First-principles data

compound, symmetry, system, functional, remark, result
HZO (HfZrO4), Cmmm, "Ti at an interstitial site (Ti(i)), Δμi = 0 for all elements, relative to the elemental phases", r2SCAN with HSE06 band edges, a lower state may be missing; an unsure finite-size correction; not checked against measurements, formation energy with Fermi level in mid gap -2.51 eV; most stable charge with Fermi level in mid gap 4 e
"few-layer MoS2 (5 layers, stacked AbA CaC AbA CaC AbA)", -, "stacking listed bottom to top, anions in uppercase", r2SCAN+rVV10, -, spacing between the facing atomic planes of layers 1 and 2 (from the bottom) 3.103 Å; spacing between the facing atomic planes of layers 2 and 3 (from the bottom) 3.093 Å; spacing between the facing atomic planes of layers 3 and 4 (from the bottom) 3.093 Å; spacing between the facing atomic planes of layers 4 and 5 (from the bottom) 3.103 Å
gas-phase reaction [Zn(NHMe)2]2 → 2 Zn(NHMe)2, -, -, a collision-limit estimate on ωB97M(2)//PBE0-D3(BJ), not checked against measurements, log10 of an upper bound on the high-pressure rate constant in s⁻¹ (200 °C) 2.9; log10 of an upper bound on the high-pressure rate constant in s⁻¹ (300 °C) 5.7; log10 of an upper bound on the high-pressure rate constant in s⁻¹ (400 °C) 7.8
"bcc W grain boundary (Σ13, symmetric tilt, plane (431), rotation axis [-111])", -, -, RPBE, not checked against measurements, work of separation 4.35 J/m²
reaction Ni(cyclo[CCHCHCHCH])(Cp)* → Ni(Cp)* + cyclo[CCHCHCHCH]* on Si-terminated NiSi2(111), -, -, harmonic transition-state theory on RPBE//rev-vdW-DF2, -, "log10 of the forward rate constant in s⁻¹ (200 °C) 7.1; log10 of the forward rate constant in s⁻¹ (300 °C) 8.0; log10 of the forward rate constant in s⁻¹ (400 °C) 8.6; log10 of the backward rate constant in s⁻¹ (300 °C, per site at unit coverages) 3.5"
tantalum nitride (TaN), P-6m2, "vacancy-assisted W migration, substitutional on the Ta site, paired with V_Ta", optB86b-vdW on r2SCAN geometries, the same calculation in r2SCAN missed its lab check, activation energy of diffusion at a fixed vacancy concentration 3.58 eV
"β-Si3N4(0001) surface bearing 6.0 NH2 and 6.0 NH per nm², with 1.3 HF per nm² adsorbed", -, lateral cell area of 1.50 nm², r2SCAN+rVV10, -, mean Bader charge before the modification (surface Si bonded to 1 F of the added atoms) 3.22 e; mean Bader charge after the modification (surface Si bonded to 1 F of the added atoms) 3.26 e; mean length of the intact back bonds to N before the modification (surface Si bonded to 1 F of the added atoms) 1.723 Å; mean length of the intact back bonds to N after the modification (surface Si bonded to 1 F of the added atoms) 1.706 Å
α-cristobalite SiO2(101) slab with single (Q3) silanols at a coverage of 4.9 nm⁻², -, "O atom (in Cl3HHfLaO2; bonded to H and La; accepting an H bond from O) of the adsorbed product of the step La-O-H* + HfCl4 → La-O-HfCl3* + HCl (earlier: LaCp3 binds at O-H and loses Cp as CpH, then H2O replaces the grafted group's Cp with OH, releasing CpH (twice)), adsorption density 0.61 nm⁻²", r2SCAN on r2SCAN+rVV10 geometries, the product may have lower forms, "Bader charge of O (ground state) -1.34 e; Bader charge of O (with the core hole, counting its charge) -0.77 e; adsorbate's gain of Bader electrons with the core hole (which overstates the charge transfer) 0.16"
B- and P-doped silica glass with B:P:Si = 3:2:14 (simulated as Si28B6P4O75), -, "one NH3 molecule, diffusion bottleneck of a single cell, in an Si9P1O10 ring, centered 2.12 Å from the closest atom of the guest-free glass, closest contact d(H–O) = 1.93 Å", r2SCAN+rVV10, the glass is a bond-switching model; a lower path may be missing, length of the hop over the barrier 3.4 Å; largest net move of an atom of the glass in the hop over the barrier 0.8 Å; barrier of that single hop from its shallower side (at coarser settings) 0.80 eV; barrier of that single hop from its deeper side (at coarser settings) 0.85 eV
alpha-cobalt, -, Re substitutional (Re(Co)), PBEsol, the same calculation in RPBE missed its lab check, lowest principal value of the elastic dipole (positive if it expands the crystal) 1.9 eV; middle principal value of the elastic dipole (positive if it expands the crystal) 4.2 eV; highest principal value of the elastic dipole (positive if it expands the crystal) 4.2 eV
a-InGaZnO4 at a low density of 5.24 g/cm³, -, "In atom (bonded to 6 O; 2.87 Å from the defect) at interstitial H (charge +1; as a hydroxyl; nearest metals Ga at 2.5 Å, Zn at 2.7 Å, In at 2.9 Å, Ga at 3.0 Å and In at 3.0 Å)", LAK on r2SCAN geometries, "such values missed their lab check, which had only other elements; a learned potential made the glass", quadrupole coupling C_Q of ¹¹⁵In -205 MHz
aluminum (Al), Fm-3m, "(111) cleavage through a layer of substitutional Si on Al sites, 3.63 Si atoms/nm² (1 per 4 primitive surface cells), charge-neutral supercell, cleaved between atomic layers 2.30 Å apart", RPBE on rescaled r2SCAN geometries, not checked against measurements, relaxed work of separation (both faces together) 1.456 J/m²
SiBr2(CH3)2* dissociation to SiBr(CH3)2* + Br* at the (110) surface of molybdenum, -, -, r2SCAN+rVV10//rev-vdW-DF2, "the same calculation in rev-vdW-DF2 missed its lab check; the barrier may be too low, as DFT didn't follow the whole path", activation barrier from the adsorbed reactant 0.20 eV; energy of the transition state relative to the gas-phase reactant -0.87 eV
hexagonal gallium nitride, -, "Re on the Ga site (Re(Ga)), M_tot = 2 μ_B at q = +2, M_tot = 1 μ_B at q = +1", DD-r2SCAN, such values missed their lab check, emission width at 0 K (electron capture at charge +2) 0.36 eV; emission width at 0 K (hole capture at charge +1) 0.39 eV
gas-phase dissociative electron attachment e⁻ + HfMe(OMe) → Hf(OMe) + CH3⁻, -, -, r2SCAN-D4//ωB97X-D3(BJ), not checked against measurements, thermochemical threshold energy at 0 K 2.77 eV
titanium (Ti), P6_3/mmc, "F hopping between interstitial positions, at the highest-energy saddle point for 3D diffusion, F coordinated by 4 Ti", r2SCAN, -, Bader charge of F -0.89 e; Bader volume of F 9.7 Å³
wz-GaN with a cation-site La concentration of 8.33%, -, "(0001)-oriented film at 0% biaxial strain, single Ga44La4N48 special quasirandom structure", LDA, the same calculation in r2SCAN+rVV10 missed its lab check, optical permittivity perpendicular to c 6.18; optical permittivity along c 6.31
a-Al2O3 with OH coverage of 7.2 nm⁻², -, surface O atom (bonded to H and 2 Al; 2.4 Å below the surface's top heavy atom; one of 3 alike), r2SCAN on r2SCAN+rVV10 geometries, "one small patch, and a learned potential made the glass; the surface is metastable, as it has a lower form", "Bader charge of O (ground state) -1.52 e; Bader charge of O (with the core hole, counting its charge) -0.93 e; range of the initial-state O 1s shifts over the like atoms (highest less lowest) 0.29 eV"
"chlorine-passivated (2×1) reconstruction of the silicon (001) surface, outside the reaction site", -, "reaction Si4H10(g) → Si2H5* + Si2H5* (dissociative adsorption) at the two atoms of one dimer (bare Si and bare Si), 2.36 nm² slab cell", RPBE//r2SCAN+rVV10, not checked against measurements, adsorption energy before reaction (negative if bound) 0.42 eV; reaction energy (from the separated reactants to the product) -0.98 eV
"CH2CHCH2 on Si-terminated MnP-type RhSi(011), axes b < a < c", -, -, r2SCAN+rVV10//rev-vdW-DF2, the same calculation in rev-vdW-DF2 missed its lab check, formation energy (against CH4(g) and H2(g)) 2.38 eV
"1,3-dimethylimidazol-2-ylidene adsorbed on 4H-SiC(0001), with one OH on each top Si atom", -, "coverage 1.02 per nm², intact", r2SCAN+rVV10, "not checked against measurements; an idealized termination; at best metastable, as a reacted form is lower in r2SCAN+rVV10", adsorption energy (negative if bound) -0.76 eV
gas-phase reaction SeH(NEt2) → Se + HNEt2, -, -, CCSD(T)//PBE0-D3(BJ), not checked against measurements, reaction enthalpy at 298 K 121.3 kJ/mol
Cu2O(100) with 5.6×10¹⁴ cm⁻² bridging OH (copper native oxide model), -, "reaction O-H* + Hf(NMe2)4 → O-Hf(NMe2)3* + HNMe2 (Hf(NMe2)4 = tetrakis(dimethylamido)hafnium) at a full inhibitor layer of bis(dimethylamino)dimethylsilane (bound by SiMe2(NMe2)2 + H* → SiC4H12N* + C2H7N; 1.4 per nm²), less one molecule per cell,, 1.43 nm² supercell, gas pressure 10 Pa", transition-state theory on r2SCAN+rVV10, not checked against measurements; an unconfirmed saddle; with estimated vibrations, Arrhenius activation energy of the reaction from the adsorbed state (250 °C) 0.09 eV; log10 of the prefactor of the reaction from the adsorbed state in s⁻¹ (250 °C) 13.1; log10 of the rate constant of the reaction from the adsorbed state in s⁻¹ (250 °C) 12.2; log10 of the reverse rate constant in s⁻¹ (250 °C) 3.6; log10 of the reaction probability per collision (250 °C) 0.0
O2 interstitial in amorphous In-Ga oxide with a cation ratio of In:Ga = 2:1, -, "next to a void, where at charge 0 it settles as molecular O2 in the triplet state, both O atoms lacking bonds to metal cations", HSE06 (relaxed in HSE06), "a learned potential made the glass; not checked against measurements, and a related check on crystals missed; one site in one model", effective correlation energy U 0.74 eV
single Rh atom on freestanding 1H-MoSe2 monolayer with one Se vacancy in the top Se layer, -, -, rev-vdW-DF2 on r2SCAN+rVV10 geometries, not checked against measurements, barrier to pass through the sheet from where it lands (from above) 3.14 eV; barrier to pass through the sheet from where it lands (from below) 1.12 eV
P42/nmc tetragonal modification of ZrO2, -, "epitaxial constraint: polar phase (011), biaxial strain +1%, orientation chosen by lowest energy for this phase", r2SCAN, the same calculation in r2SCAN+rVV10 missed its lab check; functionals disagree widely, "mean static permittivity (at fixed strain) 101.5; static permittivity normal to the film (at fixed strain, with its fourfold axis in the film's plane) 67.2; lowest principal static permittivity (at fixed strain) 17.4; middle principal static permittivity (at fixed strain) 67.2; highest principal static permittivity (at fixed strain) 219.9"
amorphous In-Ga-Zn-O (In:Ga:Zn = 3:2:1), -, "O atom (bonded to 2 In and 1 Ga at 1.85 to 2.17 Å), pristine, quenched model 2", r2SCAN, such values missed their lab check; a learned potential made the glass, quadrupole coupling C_Q of ¹⁷O 5.12 MHz; field-gradient asymmetry η 0.53
amorphous In-Ga-Zn-O (In:Ga:Zn = 5:1:3), -, "O atom (of a hydroxyl; neighbours In at 2.21 Å (which has 6 O), In at 2.33 Å (6 O), In at 2.44 Å (5 O); H at 1.005 Å; 1.01 Å from the defect) at interstitial H (charge +1; as a hydroxyl; nearest metals In at 2.5 Å, In at 2.6 Å, In at 2.7 Å, In at 2.7 Å and In at 3.0 Å)", r2SCAN, "not checked against measurements; a learned potential made the glass; without the cell's charged background, about 0.2 eV higher per unit of positive charge; with the core hole its sign may differ", initial-state O 1s binding-energy shift (relative to its element's mean in the defect-free film) 1.21 eV; initial-state O 1s binding-energy shift (relative to the same atom without the defect) 0.91 eV
copper (Cu), Fm-3m, "under uniaxial tension along [100], all other stress components relaxed", r2SCAN, -, stiffness of the softest long-wavelength acoustic wave (at 5% tensile strain) 11.4 GPa; stiffness of the softest long-wavelength acoustic wave (at 7.5% tensile strain) 4.4 GPa
Zr2Si, I4/mcm, interstitial C, r2SCAN + defect scattering theory, not checked against measurements, residual resistivity in the dilute limit (averaged over directions) 39.0 μΩ cm per at.%; residual resistivity in the dilute limit (along a) 51.2 μΩ cm per at.%; residual resistivity in the dilute limit (along c) 14.5 μΩ cm per at.%
"amorphous SiOC (9 at.% C, no H, modeled as Si42C10O64)", -, "reaction Si-O + H2 → Si-H + H-O of one molecule with one Si-O bond, product structure from scission of a representative 1.63 Å bond in a 134° Si–O–Si bridge, target Si originally bound to 4 O, departing O to 2 Si", r2SCAN+rVV10, the glass is a bond-switching model, distance from the attacked Si to the leaving O 2.20 Å; distance from the attacked Si to the molecule's attacking H 1.47 Å; distance from the molecule's attacking H to the transferred H 2.47 Å; distance from the leaving O to the transferred H 0.98 Å
aqueous [Si(C2H2O3)(OH)2(H2O)], -, "trigonal bipyramidal, singlet, ligand bound by 1 alcohol O and 1 carboxyl O; ligand, in any protonation state: glycolate", ωB97M-V/SMD//B3LYP-D4 with no outer waters, -, intrinsic atomic orbital charge on Si 1.90 e; intrinsic atomic orbital charge on the glycolate ligand -1.15 e; mean intrinsic atomic orbital charge per hydroxide ligand -0.49 e; intrinsic atomic orbital charge on the water ligand 0.23 e; intrinsic atomic orbital charge on the most positive H 0.455 e